Relaxed structures from a DFT study of the reaction InCH3(g) + NH2* → NH(InH(CH3))* (insertion in a surface bond) at a surface Al atom on otherwise H-covered AlN(0001)

They can include metastable forms and reference structures, such as a clean host or a free molecule. Learned potentials proposed many of the starting structures, and made any amorphous part.

A slab (Al48B3CF9H22InN49), relaxed in r2SCAN+rVV10 with the first 45 atoms held:
133
Lattice="10.7519 0 0 -5.3759 9.3114 0 0 0 27.5" pbc="T T F"
F 3.006 1.156 6
F 8.248 2.026 6
F -0.502 3.026 6
F -2.37 4.259 6
F 2.872 5.129 6
F 4.874 6.13 6
F 3.006 7.363 6
F -2.504 8.233 6
F -0.502 9.234 6
B 3.584 0 6.457
B -1.792 3.104 6.457
B 3.584 6.208 6.457
H 8.96 0 6.987
H 0.896 1.552 6.987
H 6.272 1.552 6.987
H 3.584 3.104 6.987
H 0.896 4.656 6.987
H 6.272 4.656 6.987
H -1.792 6.208 6.987
H -4.48 7.76 6.987
H 0.896 7.76 6.987
N 3.584 0 7.997
N 8.96 0 7.997
N 0.896 1.552 7.997
N 6.272 1.552 7.997
N -1.792 3.104 7.997
N 3.584 3.104 7.997
N 0.896 4.656 7.997
N 6.272 4.656 7.997
N -1.792 6.208 7.997
N 3.584 6.208 7.997
N -4.48 7.76 7.997
N 0.896 7.76 7.997
Al 1.792 0 8.585
Al 7.168 0 8.585
Al -0.896 1.552 8.585
Al 4.48 1.552 8.585
Al 1.792 3.104 8.585
Al 7.168 3.104 8.585
Al -0.896 4.656 8.585
Al 4.48 4.656 8.585
Al -3.584 6.208 8.585
Al 1.792 6.208 8.585
Al -0.896 7.76 8.585
Al 4.48 7.76 8.585
N 1.785 0 10.468
N -0.894 1.548 10.478
N 4.484 1.558 10.467
N 1.792 3.104 10.46
N 7.165 3.104 10.479
N 4.482 4.649 10.469
N -0.893 4.66 10.478
N -3.584 6.209 10.466
N 1.783 6.209 10.469
N -0.891 7.754 10.466
N 4.483 7.765 10.47
N 1.791 9.308 10.46
Al 6.27 1.546 11.087
Al 0.9 1.551 11.089
Al -1.789 3.105 11.09
Al 3.584 3.101 11.094
Al 0.901 4.658 11.093
Al 6.266 4.656 11.088
Al -1.786 6.215 11.09
Al 3.58 6.207 11.075
Al -4.482 7.766 11.093
Al 0.893 7.758 11.102
Al -1.79 9.31 11.077
Al 3.581 9.308 11.091
N 3.586 -0.001 12.96
N 6.274 1.543 12.959
N 0.904 1.553 12.962
N -1.787 3.106 13.013
N 3.579 3.098 12.967
N 0.906 4.657 12.968
N 6.262 4.657 12.971
N -1.788 6.219 12.966
N 3.578 6.205 12.962
N -4.48 7.763 12.974
N 0.891 7.763 12.978
N 3.579 9.303 12.966
Al 7.137 3.094 13.549
Al 1.805 0.011 13.588
Al -0.873 1.515 13.568
Al 4.481 1.546 13.591
Al 1.794 3.101 13.611
Al 4.457 4.649 13.584
Al -0.87 4.694 13.572
Al -3.576 6.211 13.562
Al 1.787 6.214 13.602
Al -0.897 7.774 13.622
Al 4.47 7.753 13.58
Al 1.788 9.308 13.614
N 7.165 6.206 15.438
N 1.783 0.006 15.469
N 7.172 0.004 15.48
N 4.508 1.549 15.453
N 9.856 1.536 15.464
N 1.785 3.095 15.476
N 7.165 3.117 15.462
N -0.887 4.674 15.475
N 4.47 4.65 15.474
N 1.791 6.207 15.473
N 4.477 7.75 15.466
N -0.907 7.76 15.5
Al -1.777 3.105 15.702
Al 6.259 4.665 15.975
Al -4.476 7.768 15.962
Al 3.566 6.202 16.058
Al 3.57 9.303 16.142
Al 3.584 0.03 16.176
Al 6.27 1.535 16.161
Al 0.908 1.557 16.177
Al 3.574 3.053 16.162
Al 0.921 4.649 16.152
Al -1.801 6.224 16.15
Al 0.892 7.766 16.153
H 6.379 1.675 17.744
H 0.91 4.655 17.748
H 6.272 4.772 17.692
H -1.986 6.114 17.743
H 0.956 7.742 17.747
H 6.294 7.655 17.687
H 3.642 9.228 17.738
H 0.777 1.531 17.76
N 3.68 6.232 17.973
H 3.2 7.064 18.322
H 3.166 5.437 18.359
In 5.735 6.231 18.738
C 6.288 6.201 20.792
H -3.379 6.231 20.854
H 5.913 5.289 21.252
H 5.863 7.071 21.288

A slab (Al48B3CF9H22InN49), relaxed in r2SCAN+rVV10 with the first 45 atoms held:
133
Lattice="10.7519 0 0 -5.3759 9.3114 0 0 0 27.5" pbc="T T F"
F 3.006 1.156 6
F 8.248 2.026 6
F -0.502 3.026 6
F -2.37 4.259 6
F 2.872 5.129 6
F 4.874 6.13 6
F 3.006 7.363 6
F -2.504 8.233 6
F -0.502 9.234 6
B 3.584 0 6.457
B -1.792 3.104 6.457
B 3.584 6.208 6.457
H 8.96 0 6.987
H 0.896 1.552 6.987
H 6.272 1.552 6.987
H 3.584 3.104 6.987
H 0.896 4.656 6.987
H 6.272 4.656 6.987
H -1.792 6.208 6.987
H -4.48 7.76 6.987
H 0.896 7.76 6.987
N 3.584 0 7.997
N 8.96 0 7.997
N 0.896 1.552 7.997
N 6.272 1.552 7.997
N -1.792 3.104 7.997
N 3.584 3.104 7.997
N 0.896 4.656 7.997
N 6.272 4.656 7.997
N -1.792 6.208 7.997
N 3.584 6.208 7.997
N -4.48 7.76 7.997
N 0.896 7.76 7.997
Al 1.792 0 8.585
Al 7.168 0 8.585
Al -0.896 1.552 8.585
Al 4.48 1.552 8.585
Al 1.792 3.104 8.585
Al 7.168 3.104 8.585
Al -0.896 4.656 8.585
Al 4.48 4.656 8.585
Al -3.584 6.208 8.585
Al 1.792 6.208 8.585
Al -0.896 7.76 8.585
Al 4.48 7.76 8.585
N 9.856 1.548 10.477
N 4.485 1.558 10.468
N 1.789 3.105 10.458
N 7.167 3.111 10.476
N 4.482 4.65 10.467
N -0.893 4.664 10.48
N -3.583 6.208 10.471
N 1.784 6.21 10.473
N -0.891 7.753 10.466
N 4.483 7.761 10.472
N -3.593 9.309 10.466
N 1.793 9.303 10.457
Al 6.28 1.547 11.07
Al 0.899 1.551 11.087
Al -1.786 3.108 11.09
Al 3.582 3.106 11.087
Al 0.9 4.66 11.095
Al 6.262 4.656 11.095
Al -1.785 6.217 11.099
Al 3.581 6.203 11.084
Al -4.483 7.764 11.096
Al 0.89 7.757 11.107
Al -1.793 9.306 11.071
Al 3.583 9.305 11.09
N 6.3 1.544 12.93
N 0.902 1.55 12.957
N -1.78 3.112 13.011
N 3.573 3.1 12.955
N 0.904 4.66 12.97
N 6.252 4.655 12.983
N -1.788 6.227 12.983
N 3.578 6.194 12.978
N 0.882 7.764 12.988
N 6.27 7.76 12.978
N -1.797 9.309 12.951
N 3.584 9.297 12.964
Al 4.502 1.549 13.525
Al 7.145 3.095 13.544
Al 1.8 0.012 13.587
Al -0.872 1.514 13.569
Al 1.789 3.099 13.606
Al 4.446 4.629 13.617
Al -0.869 4.699 13.579
Al -3.581 6.208 13.57
Al 1.783 6.215 13.61
Al 4.469 7.746 13.585
Al -0.905 7.79 13.648
Al 1.794 9.307 13.606
N 4.574 1.551 15.354
N 7.154 6.199 15.448
N 1.772 0.004 15.473
N 9.857 1.533 15.458
N 1.769 3.095 15.464
N 7.181 3.125 15.453
N 4.442 4.598 15.532
N -0.89 4.69 15.489
N 1.78 6.215 15.483
N 4.473 7.733 15.471
N 1.81 9.309 15.469
N -0.936 7.814 15.552
Al -1.764 3.106 15.706
Al 6.25 4.651 15.983
Al 6.269 7.762 15.958
Al 3.567 0.155 16.14
Al 6.297 1.538 16.119
Al 3.557 6.185 16.073
Al 3.577 9.299 16.14
Al 0.915 1.563 16.215
Al 3.542 2.92 16.186
Al 0.923 4.648 16.151
Al -1.812 6.24 16.162
Al 0.889 7.782 16.162
H 6.393 1.674 17.704
H 0.957 4.642 17.749
H 6.277 4.768 17.706
H 6.297 7.656 17.688
H 3.632 9.21 17.736
H 0.634 1.539 17.777
H -2 6.145 17.757
H 0.95 7.768 17.758
N 3.679 6.242 17.988
H 3.225 7.097 18.318
H 3.143 5.476 18.399
In 5.74 6.234 18.744
C 6.293 6.207 20.799
H -3.408 6.478 20.873
H 6.137 5.207 21.197
H 5.684 6.925 21.345

A slab (Al48B3CF9H22InN49), relaxed in r2SCAN+rVV10 with the first 45 atoms held:
133
Lattice="10.7519 0 0 -5.3759 9.3114 0 0 0 27.5" pbc="T T F"
F 3.006 1.156 6
F 8.248 2.026 6
F -0.502 3.026 6
F -2.37 4.259 6
F 2.872 5.129 6
F 4.874 6.13 6
F 3.006 7.363 6
F -2.504 8.233 6
F -0.502 9.234 6
B 3.584 0 6.457
B -1.792 3.104 6.457
B 3.584 6.208 6.457
H 8.96 0 6.987
H 0.896 1.552 6.987
H 6.272 1.552 6.987
H 3.584 3.104 6.987
H 0.896 4.656 6.987
H 6.272 4.656 6.987
H -1.792 6.208 6.987
H -4.48 7.76 6.987
H 0.896 7.76 6.987
N 3.584 0 7.997
N 8.96 0 7.997
N 0.896 1.552 7.997
N 6.272 1.552 7.997
N -1.792 3.104 7.997
N 3.584 3.104 7.997
N 0.896 4.656 7.997
N 6.272 4.656 7.997
N -1.792 6.208 7.997
N 3.584 6.208 7.997
N -4.48 7.76 7.997
N 0.896 7.76 7.997
Al 1.792 0 8.585
Al 7.168 0 8.585
Al -0.896 1.552 8.585
Al 4.48 1.552 8.585
Al 1.792 3.104 8.585
Al 7.168 3.104 8.585
Al -0.896 4.656 8.585
Al 4.48 4.656 8.585
Al -3.584 6.208 8.585
Al 1.792 6.208 8.585
Al -0.896 7.76 8.585
Al 4.48 7.76 8.585
N 1.785 0 10.468
N -0.894 1.548 10.478
N 4.484 1.558 10.468
N 1.792 3.104 10.46
N 7.165 3.104 10.479
N 4.482 4.649 10.469
N -0.893 4.66 10.478
N -3.584 6.209 10.467
N 1.783 6.209 10.469
N -0.891 7.754 10.466
N 4.483 7.765 10.47
N 1.791 9.308 10.46
Al 6.27 1.546 11.087
Al 0.9 1.551 11.089
Al -1.789 3.105 11.09
Al 3.584 3.101 11.094
Al 0.901 4.658 11.093
Al 6.266 4.656 11.088
Al -1.786 6.215 11.09
Al 3.58 6.207 11.075
Al -4.482 7.766 11.093
Al 0.893 7.758 11.102
Al -1.79 9.31 11.077
Al 3.581 9.308 11.091
N 3.586 -0.001 12.96
N 6.274 1.543 12.959
N 0.904 1.553 12.962
N -1.787 3.106 13.013
N 3.579 3.098 12.967
N 0.905 4.657 12.968
N 6.262 4.657 12.971
N -1.788 6.219 12.966
N 3.578 6.205 12.962
N -4.481 7.763 12.974
N 0.892 7.763 12.978
N 3.579 9.303 12.966
Al 7.137 3.094 13.549
Al 1.805 0.011 13.588
Al -0.873 1.515 13.568
Al 4.481 1.546 13.591
Al 1.794 3.101 13.61
Al 4.457 4.649 13.583
Al -0.87 4.694 13.571
Al -3.576 6.211 13.562
Al 1.787 6.214 13.601
Al -0.897 7.774 13.622
Al 4.47 7.753 13.579
Al 1.788 9.308 13.614
N 7.165 6.206 15.438
N 1.782 0.006 15.469
N 7.172 0.004 15.48
N 4.508 1.549 15.453
N 9.856 1.536 15.464
N 1.785 3.094 15.475
N 7.165 3.117 15.461
N -0.887 4.674 15.474
N 4.47 4.65 15.474
N 1.791 6.207 15.473
N 4.477 7.75 15.465
N -0.906 7.76 15.501
Al -1.778 3.105 15.702
Al 6.259 4.665 15.974
Al -4.476 7.768 15.96
Al -1.801 6.224 16.15
Al 3.567 6.202 16.058
Al 3.57 9.303 16.142
Al 3.584 0.031 16.174
Al 6.27 1.535 16.16
Al 0.907 1.557 16.176
Al 3.574 3.054 16.162
Al 0.921 4.649 16.152
Al 0.892 7.765 16.153
H 6.376 1.675 17.744
H 0.913 4.655 17.747
H 6.273 4.772 17.691
H -1.986 6.114 17.742
H 0.956 7.74 17.747
H 6.293 7.655 17.687
H 3.643 9.229 17.738
H 0.782 1.529 17.759
N 3.68 6.229 17.972
H 3.197 7.059 18.324
H 3.169 5.432 18.357
In 5.735 6.231 18.737
C 6.288 6.195 20.791
H -3.41 6.451 20.866
H 6.119 5.196 21.188
H 5.689 6.919 21.338

A slab (Al48B3CF9H22InN49), relaxed in r2SCAN+rVV10 with the first 45 atoms held:
133
Lattice="10.7519 0 0 -5.3759 9.3114 0 0 0 27.5" pbc="T T F"
F 3.006 1.156 6
F 8.248 2.026 6
F -0.502 3.026 6
F -2.37 4.259 6
F 2.872 5.129 6
F 4.874 6.13 6
F 3.006 7.363 6
F -2.504 8.233 6
F -0.502 9.234 6
B 3.584 0 6.457
B -1.792 3.104 6.457
B 3.584 6.208 6.457
H 8.96 0 6.987
H 0.896 1.552 6.987
H 6.272 1.552 6.987
H 3.584 3.104 6.987
H 0.896 4.656 6.987
H 6.272 4.656 6.987
H -1.792 6.208 6.987
H -4.48 7.76 6.987
H 0.896 7.76 6.987
N 3.584 0 7.997
N 8.96 0 7.997
N 0.896 1.552 7.997
N 6.272 1.552 7.997
N -1.792 3.104 7.997
N 3.584 3.104 7.997
N 0.896 4.656 7.997
N 6.272 4.656 7.997
N -1.792 6.208 7.997
N 3.584 6.208 7.997
N -4.48 7.76 7.997
N 0.896 7.76 7.997
Al 1.792 0 8.585
Al 7.168 0 8.585
Al -0.896 1.552 8.585
Al 4.48 1.552 8.585
Al 1.792 3.104 8.585
Al 7.168 3.104 8.585
Al -0.896 4.656 8.585
Al 4.48 4.656 8.585
Al -3.584 6.208 8.585
Al 1.792 6.208 8.585
Al -0.896 7.76 8.585
Al 4.48 7.76 8.585
N 7.169 0 10.468
N 9.86 1.537 10.471
N 4.482 1.552 10.478
N 1.789 3.103 10.458
N 7.161 3.094 10.461
N -0.895 4.664 10.467
N 4.486 4.65 10.471
N -3.583 6.217 10.457
N 1.781 6.21 10.466
N -0.892 7.764 10.481
N 4.484 7.768 10.465
N -3.585 9.309 10.486
Al 3.585 0.004 11.109
Al 0.893 1.551 11.091
Al 6.272 1.551 11.103
Al 3.582 3.101 11.078
Al 8.96 3.098 11.066
Al 0.895 4.66 11.087
Al 6.289 4.653 11.071
Al -1.791 6.213 11.085
Al 3.58 6.217 11.067
Al 0.899 7.761 11.101
Al 6.261 7.759 11.104
Al 3.584 9.302 11.108
N 3.576 3.108 12.949
N 8.963 3.092 12.944
N 6.315 4.657 12.929
N 3.576 6.214 12.947
N 3.583 0.013 13.048
N 0.894 1.556 12.967
N 6.267 1.553 12.988
N 0.897 4.656 12.96
N -1.791 6.219 12.955
N 0.902 7.76 12.981
N 6.25 7.756 12.989
N 3.577 9.29 12.99
Al 4.516 4.666 13.484
Al 7.166 0.001 13.634
Al 9.846 1.539 13.577
Al 4.491 1.61 13.607
Al 1.787 3.109 13.582
Al 7.184 3.103 13.59
Al -0.906 4.653 13.552
Al -3.576 6.211 13.596
Al 1.793 6.202 13.594
Al -0.875 7.732 13.59
Al -3.632 9.31 13.586
Al 4.459 7.735 13.652
N 4.58 4.652 15.299
N 9.86 1.516 15.436
N -0.917 4.663 15.406
N 1.761 0.003 15.498
N 7.152 0.007 15.503
N 1.784 3.116 15.468
N 7.195 3.087 15.469
N -3.562 6.224 15.46
N 1.78 6.182 15.482
N -0.888 7.77 15.495
N 4.436 1.634 15.559
N 4.437 7.677 15.569
Al 3.572 0.02 15.732
Al 0.869 1.573 16.094
Al -1.768 3.088 16.052
Al 3.559 3.293 16.058
Al 0.835 4.651 16.065
Al 6.315 4.658 16.055
Al 3.566 6.037 16.063
Al -1.796 6.191 16.135
Al 6.287 1.568 16.186
Al 6.26 7.718 16.185
Al 0.921 7.759 16.17
Al 3.573 9.297 16.166
N 3.401 4.648 17.532
H 0.831 1.726 17.735
H 0.663 4.516 17.702
H 6.175 4.658 17.654
H -1.726 6.095 17.73
H 9.012 0.114 17.761
H 6.206 1.604 17.777
H 0.955 7.692 17.761
H -4.408 7.766 17.773
H 4.287 4.653 18.046
H 2.654 4.659 18.22
In -0.829 3.113 18.528
C -0.188 3.117 20.578
H 0.862 3.397 20.647
H -0.32 2.12 20.997
H -0.786 3.826 21.15

A slab (Al48B3CF9H22InN49), relaxed in r2SCAN+rVV10 with the first 45 atoms held:
133
Lattice="10.7519 0 0 -5.3759 9.3114 0 0 0 27.5" pbc="T T F"
F 3.006 1.156 6
F 8.248 2.026 6
F -0.502 3.026 6
F -2.37 4.259 6
F 2.872 5.129 6
F 4.874 6.13 6
F 3.006 7.363 6
F -2.504 8.233 6
F -0.502 9.234 6
B 3.584 0 6.457
B -1.792 3.104 6.457
B 3.584 6.208 6.457
H 8.96 0 6.987
H 0.896 1.552 6.987
H 6.272 1.552 6.987
H 3.584 3.104 6.987
H 0.896 4.656 6.987
H 6.272 4.656 6.987
H -1.792 6.208 6.987
H -4.48 7.76 6.987
H 0.896 7.76 6.987
N 3.584 0 7.997
N 8.96 0 7.997
N 0.896 1.552 7.997
N 6.272 1.552 7.997
N -1.792 3.104 7.997
N 3.584 3.104 7.997
N 0.896 4.656 7.997
N 6.272 4.656 7.997
N -1.792 6.208 7.997
N 3.584 6.208 7.997
N -4.48 7.76 7.997
N 0.896 7.76 7.997
Al 1.792 0 8.585
Al 7.168 0 8.585
Al -0.896 1.552 8.585
Al 4.48 1.552 8.585
Al 1.792 3.104 8.585
Al 7.168 3.104 8.585
Al -0.896 4.656 8.585
Al 4.48 4.656 8.585
Al -3.584 6.208 8.585
Al 1.792 6.208 8.585
Al -0.896 7.76 8.585
Al 4.48 7.76 8.585
N 7.17 0.001 10.459
N -0.894 1.548 10.478
N 4.482 1.555 10.476
N 1.792 3.104 10.459
N 7.165 3.104 10.476
N 4.485 4.649 10.465
N -0.895 4.659 10.475
N -3.585 6.209 10.461
N 1.785 6.208 10.466
N -0.895 7.756 10.475
N 4.484 7.767 10.465
N -3.589 9.31 10.477
Al 3.583 -0.001 11.09
Al 0.897 1.553 11.088
Al 6.274 1.55 11.088
Al -1.792 3.104 11.091
Al 3.585 3.108 11.089
Al 0.898 4.657 11.088
Al 6.27 4.658 11.092
Al -1.794 6.207 11.09
Al 3.587 6.209 11.073
Al 0.898 7.76 11.087
Al 6.266 7.757 11.097
Al 3.586 9.305 11.095
N 3.582 -0.001 13.008
N 6.275 1.55 12.963
N 0.898 1.556 12.963
N -1.791 3.104 13.01
N 3.581 3.11 12.962
N 0.902 4.655 12.96
N 6.271 4.662 12.964
N -1.795 6.206 12.966
N 3.588 6.209 12.951
N 0.9 7.766 12.955
N 6.264 7.753 12.972
N 3.582 9.301 12.97
Al 9.869 1.518 13.572
Al 4.494 1.582 13.566
Al 1.795 3.108 13.602
Al 7.135 3.109 13.573
Al -0.874 4.682 13.574
Al 4.478 4.665 13.591
Al 1.802 6.214 13.573
Al 7.164 6.208 13.616
Al -0.875 7.732 13.572
Al 4.473 7.748 13.618
Al -3.62 9.306 13.573
Al 1.794 9.308 13.612
N 1.779 6.22 15.423
N 1.775 0.006 15.469
N 7.165 0.002 15.473
N -0.885 1.54 15.466
N 4.484 1.564 15.466
N 1.796 3.11 15.471
N 7.16 3.101 15.47
N 4.485 4.643 15.452
N -0.881 4.662 15.481
N -3.582 6.204 15.477
N -0.897 7.748 15.467
N 4.475 7.753 15.493
Al -1.789 3.098 15.723
Al -1.796 9.31 15.715
Al 3.579 3.12 16.113
Al 0.93 4.678 16.098
Al 6.26 4.671 16.144
Al 3.568 6.198 16.109
Al 0.913 7.757 16.14
Al 6.283 1.532 16.158
Al 0.902 1.57 16.15
Al -1.814 6.209 16.174
Al 6.263 7.741 16.171
Al 3.571 9.296 16.17
H 0.922 1.613 17.742
H 6.214 1.576 17.745
H 6.217 4.611 17.737
H 1.037 4.727 17.729
H 0.891 7.703 17.731
H 8.951 0.076 17.753
H -1.768 6.176 17.757
H -4.426 7.787 17.755
N 3.515 3.172 17.976
H 2.781 2.61 18.401
H 4.386 2.934 18.444
In 3.018 5.435 18.579
C 2.579 5.215 20.667
H 1.958 4.333 20.823
H 2.054 6.093 21.04
H 3.509 5.098 21.223
